Calculated properties

formula, system, functional, remark, result
SiH4 adsorbed on the clean GaP(110) surface, "adsorbed without dissociation, 0.80/nm²", r2SCAN+rVV10, -, deformation energy of the surface 0.03 eV; deformation energy of the adsorbate 0.02 eV; interaction energy of the deformed adsorbate and surface -0.44 eV; nonlocal dispersion term of the adsorption energy -0.16 eV; zero-point energy change on adsorption 0.04 eV; highest harmonic wavenumber of the adsorbate 2267 cm-1
"HfCl4 on F-terminated monoclinic HfO2(-111), 18.3 F per nm²", "adsorbed without dissociation, 0.76/nm²", r2SCAN+rVV10, "partly dissociated, with a bond stretched by over 18%; the surface is metastable, as it has a lower form; a bond of the surface opens", deformation energy of the surface 2.36 eV; deformation energy of the adsorbate 1.83 eV; interaction energy of the deformed adsorbate and surface -5.23 eV; nonlocal dispersion term of the adsorption energy -0.54 eV; zero-point energy change on adsorption 0.03 eV; highest harmonic wavenumber of the adsorbate 398 cm-1
Ta(NMe2)5 adsorbed on α-cristobalite SiO2(101) with 4.9 Si-CH3 per nm², "adsorbed without dissociation, 0.61/nm²", r2SCAN+rVV10, -, deformation energy of the surface 0.02 eV; deformation energy of the adsorbate 0.01 eV; interaction energy of the deformed adsorbate and surface -0.64 eV; nonlocal dispersion term of the adsorption energy -0.51 eV
"RuCp2 adsorbed on bare Si(100), with buckled dimers (p(2×2))", "adsorbed without dissociation, 0.85/nm²", r2SCAN+rVV10, "partly dissociated, with a bond stretched by over 18%", deformation energy of the surface 0.45 eV; deformation energy of the adsorbate 4.31 eV; interaction energy of the deformed adsorbate and surface -6.96 eV; nonlocal dispersion term of the adsorption energy -0.58 eV
SiCl4 adsorption on TiN(111) carrying a complete F overlayer in the positions of the next N plane, "adsorbed without dissociation, 1.08/nm²", r2SCAN+rVV10, an idealized termination, deformation energy of the surface 0.00 eV; deformation energy of the adsorbate 0.00 eV; interaction energy of the deformed adsorbate and surface -0.39 eV; nonlocal dispersion term of the adsorption energy -0.32 eV; zero-point energy change on adsorption 0.01 eV; highest harmonic wavenumber of the adsorbate 617 cm-1
GaBr3 adsorbate on a hydroxylated α-Al2O3(0001) surface with a bridging OH coverage of 15.3 per nm², "adsorbed without dissociation, 0.73/nm²", r2SCAN+rVV10, -, deformation energy of the surface 0.80 eV; deformation energy of the adsorbate 0.85 eV; interaction energy of the deformed adsorbate and surface -3.64 eV; nonlocal dispersion term of the adsorption energy -0.45 eV; zero-point energy change on adsorption 0.02 eV; highest harmonic wavenumber of the adsorbate 288 cm-1
SiH2(NHtBu)2 adsorbed on bare Ir(111), "coverage 0.63 per nm², intact", r2SCAN+rVV10, "at best metastable, as a reacted form is lower in r2SCAN+rVV10", deformation energy of the surface 0.01 eV; deformation energy of the adsorbate 0.05 eV; interaction energy of the deformed adsorbate and surface -0.99 eV; nonlocal dispersion term of the adsorption energy -0.76 eV
SiH3(NMe2) adsorbed on bare β-Si3N4(0001), "adsorbed without dissociation, 0.67/nm²", r2SCAN+rVV10, "the surface is metastable, as it has a lower form; at best metastable, as a reacted form is lower in r2SCAN+rVV10", deformation energy of the surface 0.54 eV; deformation energy of the adsorbate 0.46 eV; interaction energy of the deformed adsorbate and surface -3.26 eV; nonlocal dispersion term of the adsorption energy -0.40 eV
SiH3(NiPr2) over a complete fcc-hollow H adlayer on Ru(0001), "adsorbed without dissociation, 0.99/nm²", r2SCAN+rVV10, -, deformation energy of the surface 0.00 eV; deformation energy of the adsorbate 0.04 eV; interaction energy of the deformed adsorbate and surface -0.68 eV; nonlocal dispersion term of the adsorption energy -0.55 eV
"acetylacetone (enol) adsorbed on hydroxylated anatase TiO2(001), with 4.7 terminal OH per nm²", "adsorbed without dissociation, 0.78/nm²", r2SCAN+rVV10, the real surface's reconstruction is left out, deformation energy of the surface 0.51 eV; deformation energy of the adsorbate 0.06 eV; interaction energy of the deformed adsorbate and surface -1.62 eV; nonlocal dispersion term of the adsorption energy -0.44 eV
adsorbed TiCl4 on hydroxylated hexagonal-phase La2O3(0001) with a hydroxyl density of 10.0 OH nm⁻², "adsorbed without dissociation, 0.83/nm²", r2SCAN+rVV10, "one of several forms of this termination; the surface is metastable, as it has a lower form; a bond of the surface opens", deformation energy of the surface 2.75 eV; deformation energy of the adsorbate 2.86 eV; interaction energy of the deformed adsorbate and surface -9.18 eV; nonlocal dispersion term of the adsorption energy -0.50 eV; zero-point energy change on adsorption 0.03 eV; highest harmonic wavenumber of the adsorbate 880 cm-1
"Ta(NtBu)(NEt2)3 adsorbed on bare Ge(100), with buckled dimers (p(2×2))", "coverage 0.39 per nm², intact", r2SCAN+rVV10, -, deformation energy of the surface 1.25 eV; deformation energy of the adsorbate 1.51 eV; interaction energy of the deformed adsorbate and surface -4.72 eV; nonlocal dispersion term of the adsorption energy -1.20 eV